Computed values

1. monoclinic Pb6Se5 [C2/m], free holes: HSE06 + spin-orbit coupling thermopower at 900 K for a doping level of 1e+18 cm⁻³ -10 μV/K, thermopower at 900 K for a doping level of 1e+19 cm⁻³ -9 μV/K, thermopower at 900 K for a doping level of 1e+20 cm⁻³ -1 μV/K, thermopower at 900 K for a doping level of 1e+21 cm⁻³ 40 μV/K
2. rock-salt cadmium(II) oxide, electron carriers: r²SCAN + spin-orbit coupling (remark: The undoped crystal's own electrons and holes change the coefficient by 10 μV/K or more up to 10¹⁸ per cm³ at 300 K, up to 10¹⁹ at 600 K and up to 10¹⁹ at 900 K, and the second set's often at heavier doping and lower temperature too. Those values hang on the gap, and on giving electrons and holes the same relaxation time. r2SCAN usually makes a gap too narrow. HSE06 gives these bands a gap of 0.88 eV) thermopower at 900 K for a doping level of 1e+18 cm⁻³ -2 μV/K, thermopower at 900 K for a doping level of 1e+19 cm⁻³ -17 μV/K, thermopower at 900 K for a doping level of 1e+20 cm⁻³ -64 μV/K
3. orthorhombic MgPdPt2O6 [Cmmm], electron carriers: HSE06 + spin-orbit coupling thermopower at 900 K for a doping level of 1e+18 cm⁻³ -804 μV/K, thermopower at 900 K for a doping level of 1e+19 cm⁻³ -606 μV/K, thermopower at 900 K for a doping level of 1e+20 cm⁻³ -409 μV/K, thermopower at 900 K for a doping level of 1e+21 cm⁻³ -220 μV/K
4. CaAs2O6 [P-31m], holes: HSE06 + spin-orbit coupling (remark: The holes are so heavy that they may hop rather than move in bands, which the calculation assumes) thermopower at 900 K for a doping level of 1e+18 cm⁻³ 920 μV/K, thermopower at 900 K for a doping level of 1e+19 cm⁻³ 721 μV/K, thermopower at 900 K for a doping level of 1e+20 cm⁻³ 523 μV/K, thermopower at 900 K for a doping level of 1e+21 cm⁻³ 325 μV/K
5. Ba2SrGa2As4 [C2/m], electrons: HSE06 + spin-orbit coupling thermopower at 900 K for a doping level of 1e+18 cm⁻³ -144 μV/K, thermopower at 900 K for a doping level of 1e+19 cm⁻³ -261 μV/K, thermopower at 900 K for a doping level of 1e+20 cm⁻³ -211 μV/K, thermopower at 900 K for a doping level of 1e+21 cm⁻³ -35 μV/K
6. tetragonal Ti3Ni4Bi2Sb2 [I-42m], free holes: r²SCAN + spin-orbit coupling (remark: The undoped crystal's own electrons and holes change the coefficient by 10 μV/K or more up to 10¹⁹ per cm³ at 600 K and up to 10²⁰ at 900 K, and the second set's often at heavier doping and lower temperature too. Those values, of which some even have their sign reversed, hang on the gap, and on giving electrons and holes the same relaxation time. HSE06 gives these bands a gap of 0.63 eV) thermopower at 900 K for a doping level of 1e+18 cm⁻³ -21 μV/K, thermopower at 900 K for a doping level of 1e+19 cm⁻³ 116 μV/K, thermopower at 900 K for a doping level of 1e+20 cm⁻³ 305 μV/K, thermopower at 900 K for a doping level of 1e+21 cm⁻³ 156 μV/K
7. monoclinic MoO3 (molybdic oxide) [Pc], electron carriers: HSE06 + spin-orbit coupling thermopower at 900 K for a doping level of 1e+18 cm⁻³ -807 μV/K, thermopower at 900 K for a doping level of 1e+19 cm⁻³ -609 μV/K, thermopower at 900 K for a doping level of 1e+20 cm⁻³ -411 μV/K, thermopower at 900 K for a doping level of 1e+21 cm⁻³ -217 μV/K
8. tetragonal HgZnS2 [P-4m2], free holes: HSE06 + spin-orbit coupling thermopower at 900 K for a doping level of 1e+18 cm⁻³ 690 μV/K, thermopower at 900 K for a doping level of 1e+19 cm⁻³ 492 μV/K, thermopower at 900 K for a doping level of 1e+20 cm⁻³ 300 μV/K, thermopower at 900 K for a doping level of 1e+21 cm⁻³ 142 μV/K
9. BaHf(PO4)2 [P-3m1], electrons: HSE06 + spin-orbit coupling thermopower at 900 K for a doping level of 1e+18 cm⁻³ -606 μV/K, thermopower at 900 K for a doping level of 1e+19 cm⁻³ -409 μV/K, thermopower at 900 K for a doping level of 1e+20 cm⁻³ -218 μV/K, thermopower at 900 K for a doping level of 1e+21 cm⁻³ -64 μV/K
10. triclinic CaWON2 [P1], electron carriers: HSE06 + spin-orbit coupling thermopower at 900 K for a doping level of 1e+18 cm⁻³ -669 μV/K, thermopower at 900 K for a doping level of 1e+19 cm⁻³ -471 μV/K, thermopower at 900 K for a doping level of 1e+20 cm⁻³ -277 μV/K, thermopower at 900 K for a doping level of 1e+21 cm⁻³ -98 μV/K
11. triclinic Nb2S9 [P-1], free holes: r²SCAN + spin-orbit coupling (remark: The undoped crystal's own electrons and holes change the coefficient by 10 μV/K or more up to 10¹⁸ per cm³ at 900 K, and the second set's often at heavier doping and lower temperature too. Those values hang on the gap, and on giving electrons and holes the same relaxation time. r2SCAN usually makes a gap too narrow. HSE06 gives these bands a gap of 2.04 eV) thermopower at 900 K for a doping level of 1e+18 cm⁻³ 601 μV/K, thermopower at 900 K for a doping level of 1e+19 cm⁻³ 528 μV/K, thermopower at 900 K for a doping level of 1e+20 cm⁻³ 331 μV/K, thermopower at 900 K for a doping level of 1e+21 cm⁻³ 134 μV/K
12. triclinic C10H18CaO5 [P-1], free holes: r²SCAN + spin-orbit coupling (remark: The holes are so heavy that they may hop rather than move in bands, which the calculation assumes) thermopower at 900 K for a doping level of 1e+18 cm⁻³ 882 μV/K, thermopower at 900 K for a doping level of 1e+19 cm⁻³ 683 μV/K, thermopower at 900 K for a doping level of 1e+20 cm⁻³ 484 μV/K, thermopower at 900 K for a doping level of 1e+21 cm⁻³ 283 μV/K